DFT results

r²SCAN+rVV10 gives Li2SnSe3 (space group Cmc21) a shear modulus of 11 GPa and a Young's modulus of 30 GPa.